Calculated properties

## W3B2 (space group P4/mbm), neutral W vacancy (6-fold site), 30-atom cell
rev-vdW-DF2 results
electronic density of states near the Fermi level (within about 0.4 eV): 0.423 states/eV per atom

## orthorhombic Ba2Mg2AsPO (space group No. 63)
PBEsol results
remark: doubtful: the gap is so narrow that the bands may be inverted
directional harmonic mean hole mass ⟨1/m_h*⟩⁻¹: 0.429 m_0

## rhombohedral BaSrPtGe (space group No. 160), Ge-site Ga, substitution level 1/7
r2SCAN+SOC results
substitutional energy: 0.22 eV

## rhombohedral NaCd4P3 (space group No. 166), (11-20) surface plane, 10.8 Å slab
TM results
calculated minimum direct band gap: 0.236 eV